Simulation summary

## rhombohedral ScLiCs₂Cl₆ (space group R3̄m, #166), hydrogen interstitial (Hᵢ)
r²SCAN+rVV10 with HSE06 band edges results
full width at half maximum of the emission band at room temperature for hole capture at charge -1: 0.75 eV

## wurtzite beryllium monoxide, migration of the lithium interstitial, 1+ charge state
HSE06 results
remark: this method missed its lab check
hopping barrier within the (0 0 1) plane: 1.32 eV

## Hf2N2S (space group Immm), Si on N's site
HSE06 results
remark: further charges may be stable
(2+/3+) CTL above the VBM: 1.55 eV
(2+/3+) CTL below the CBM: 1.66 eV
(−/2+) CTL above the VBM: 1.84 eV
(−/2+) CTL below the CBM: 1.36 eV

## monoclinic BaPdS₂O₈ (space group C2/m, #12), fluorine dopant on an oxygen site (F_O), 4i site at (0.36, 0, 0.03)
r²SCAN with HSE06 band edges results
number of unpaired electrons per defect of charge +1: 0.00
number of unpaired electrons per defect of charge 0: 1
number of unpaired electrons per defect of charge -1: 0.00